First-principles data

According to r2SCAN molecular dynamics, a recoiling Al atom in Al2O3 (corundum structure, bonded to 6 O, 190-atom cell at 0 K, kicked about 3° off [0001], 46° from pointing at a bonded neighbour, on a line that passes 0.1 Å from the Al atom 2.6 Å ahead, one trajectory after a recoil of 27.1 eV) (remark: an atom ends near the limit at which its site counts as vacant) has a final N_vac(Al) of 0.00 and a final N_vac(O) of 0.00.